Crystal & Symmetry & Case & Theory & Remark & top zone-centre optical mode [cm⁻¹] \\
\hline
VFeP & P6$_{3}$/mmc & - & HSE12 & without LO-TO splitting & 415 \\
NbTe & P6$_{3}$/mmc & - & GGA-PBEsol & without LO-TO splitting & 211 \\
MnFe$_{2}$ZnN & P4/mmm & - & r²SCAN & without LO-TO splitting & 718 \\
LaAuSb & P63mc & - & GGA-PBEsol & without LO-TO splitting & 168 \\
Co$_{2}$Sn$_{3}$ & P$\bar{3}$m1 & in the unit cell of Co$_{2}$In$_{3}$ & HSE & without LO-TO splitting & 135 \\
YZr$_{2}$Al & P4/mmm & - & HSE12 & without LO-TO splitting & 230 \\
Ga$_{5}$Al$_{3}$Sb$_{4}$As$_{4}$ & Amm2 & - & PET-OMat-S (machine-learned potential) & without LO-TO splitting & 331 \\
AlVO4 & P2/c & - & PET-OMat-S (machine-learned potential) & without LO-TO splitting & 812 \\